rev-vdW-DF2 on r2SCAN+rVV10 geometries run on amorphous SiO2, reaction Si-O + CH3OH → Si-OCH3 + H-O of one molecule with one Si-O bond, at one 1.62 Å bond picked as typical, with the attacked Si bonded to 4 O, and the leaving O to 2 Si at an angle of 142° to the bond (remark: barely checked against measurements; a learned potential made the glass; probably about 0.2 eV too low, to judge by coupled cluster on molecules) finished: TS energy (relative to the isolated molecule and bare glass) = 1.14 eV, reaction barrier measured from the molecule's most stable state beside the bond = 1.56 eV
HSE06 ΔSCF on r2SCAN+rVV10 geometries run on clean amorphous InGaZnO4 surface, surface Zn atom (bonded to 4 O; 1.8 Å below the adsorbate-free surface's top heavy atom) beside intact adsorbed RuCp2, surface concentration Γ = 0.86 nm⁻² (remark: its lab check passed, but had no case like this; one small patch, and a learned potential made the glass; its calibration, in a metal, may not carry over; a bond of the surface opens) finished: Zn 2p3/2 core-electron binding energy (CEBE) from the adsorbate-free substrate's vacuum level on a scale anchored to one measured line = 1027.59 eV